Task: estimate the B3LYP result for Y8TiV7O32 in I-4.
Answer: cell volume per atom 12.2 Å³ per atom

Task: estimate the PBEsol result for Pb7ZnGa16Te16Se16 in P1.
Answer: net spin moment 0.00 μB per atom

Q: What does r2SCAN give for Ta$_3$B$_2$ in No. 127?
A: The G-modulus is 199 GPa and the E is 481 GPa.

Task: estimate the r²SCAN0 result for Al$_7$InY$_8$O$_{24}$ in No. 2.
Answer: net spin moment 0.00 μB per atom

Q: What does HSE06 give for CuCdAlTe3 in I-42d?
A: The theoretical minimum direct band gap is 1.89 eV and the theoretical band gap including spin-orbit coupling is 1.64 eV.

Task: estimate the r²SCAN+rVV10 result for GaNi$_8$As$_2$(110) surface in No. 71 (NM calculation).
Answer: surface energy per unit area 1.96 J/m^2

Q: What does r²SCAN+rVV10 give for neodymium(III) sulfide in No. 62?
A: The cell volume per atom is 23.6 Å³ per atom.

Q: What does r2SCAN give for InLaSrO$_4$ in No. 62?
A: The heat of formation is -2.82 eV atom⁻¹.